Simulation summary

| Formula | Symmetry | Theory | Result |
|---|---|---|---|
| intermetallic Ca$_2$Ni$_{15}$Cu$_2$ | R$\bar{3}$m, #166 | r²SCAN | number of 3d electrons per nickel atom in filled states 8.9; occupied Ni 3d band center relative to the Fermi level -2.08 eV; number of 3d electrons per copper atom in filled states 9.8; occupied Cu 3d band center relative to the Fermi level -2.92 eV |
| intermetallic YMnZn$_{11}$ | C2/m, #12 | r²SCAN | nearest-neighbour spacing d(Zn–Zn) 2.55 Å; shortest Mn–Zn bond length 2.56 Å; shortest Y–Zn bond length 3.11 Å |
| Ba2Sc2(B2O5)(BO3)2 | C2/c | r²SCAN | electron DOS mass m$_{de}$ 3.3 m_e; electron effective density of states (Nc) at 300 K 1.5e+20 cm⁻³; energy difference between the first and second conduction bands 0.78 eV; effective mass of holes 3.3 m_e; effective hole mass for density of states calculations 5.3 m_e; 300 K effective density of valence-band states N$_V$ 3e+20 cm⁻³ |
| CeIrSn | P-62m | r²SCAN | worst-axis resistivity scaling figure of merit ρ$_0$ × λ 78.5 ×10⁻¹⁶ Ω m² |